At the r²SCAN+rVV10 level, TiAgZnGa [Pmmm] shows a ΔEf of -0.21 eV atom⁻¹.

At the GGA-PBEsol level, SrRuCdH6 [R3m] shows a ΔEf of -0.34 eV atom⁻¹.

According to r²SCAN+SOC, TaCu2 [P63/mmc] has a ΔEf of 0.23 eV atom⁻¹.

According to HSE, CaPb2SnTe4 [P2/m] has a ΔEf of -0.75 eV atom⁻¹.